Sc2TaIr9 [P4/mmm, tetragonal] was studied in r²SCAN, where its Sc 3d partial density of states at the Fermi level per eV per Sc atom equals 0.56, its Ta 5d partial density of states at the Fermi level per eV per Ta atom equals 0.52 and its Ir 5d partial density of states at the Fermi level per eV per Ir atom equals 0.82.
olivine-type MgCoSiO4 was studied in r2SCAN+U, where its b-axis electron effective mass equals 10 mₑ.
Na3As [P63cm] was studied in r²SCAN, where its density-of-states mass of conduction electrons equals 0.10 mₑ, its CB effective density of states at 300 K equals 8.2e+17 per cm³, its splitting between the lowest and second-lowest conduction bands equals 1.20 eV, its effective mass of holes equals 1.8 mₑ, its density of states effective mass of holes equals 3.9 mₑ and its effective density of states at the valence band edge at 300 K equals 1.9e+20 per cm³.
Within r²SCAN, YAuSi [P6_3/mmc, hexagonal] is found to have a volume-specific absorption cross-section σ_abs/V of a small sphere in H₂O (400–700 nm) of 22 μm²/μm³ and a volume-specific absorption cross-section σ_abs/V of a small sphere in H₂O (700–1350 nm) of 6.3 μm²/μm³.
Within r2SCAN+rVV10, RbGaTe [Cmcm] is found to have an average volume per atom of 34 Å³/atom.
Y4SiSe3 [Cmmm, orthorhombic] was studied in r²SCAN, where its real part of the dielectric function at 633 nm equals 4.1 and its ε2 at 633 nm equals 5.7.
Within r2SCAN+U, Mn2P4O13 [C222_1, orthorhombic] is found to have a hydrostatic pressure coefficient of the energy gap of -12.8 meV/GPa, a calculated ∂Eg/∂(ln V) of 0.65 eV, a calculated hydrostatic deformation potential of the lowest direct gap (dE/d ln V) of 0.54 eV, a fractional change in magnetic moment per fractional change in volume of 0.12 and a K of 50.8 GPa.
Within r2SCAN+rVV10 shifted to the HSE06 gap, BaMgBiF [P4/nmm] is found to have a long-wavelength index of refraction of 2.80, a high-frequency dielectric constant ε∞ of 7.82, a n(589 nm) of 3.29, a static electronic birefringence of 0.129, a Δn(589 nm) of 0.299 and a photon energy at which the direct absorption coefficient reaches 1 μm⁻¹ of 2.25 eV.
Within r2SCAN+rVV10, Tl2HgPaBr6 [P1, triclinic] is found to have a closest Pa–Br contact distance of 2.75 Å, a closest Tl–Br contact distance of 3.17 Å and a closest Tl–Hg contact distance of 3.32 Å.
Mg4Ag2Zn3 [P-3m1, trigonal] was studied in r²SCAN, where its shear modulus equals 24.0 GPa, its Young modulus equals 63.8 GPa, its Poisson's ratio equals 0.33, its D_calc equals 5.41 g/cm³, its K equals 62.5 GPa and its universal elastic anisotropy index equals 6.6.
Within r2SCAN shifted to the HSE06 gap, CuScSnSe3 [P21/m] is found to have a n(589 nm) at 53° from the a axis of 3.76, a 589 nm refractive index for polarization 36° off the c-axis of 3.92 and a b-axis refractive index at 589 nm of 4.01.
BaZn3As3 [Pm-3n] was studied in r²SCAN, where its As 4p orbital occupancy per atom equals 4.6 and its mean energy of the filled arsenic 4p states measured from the Fermi level equals -2.75 eV.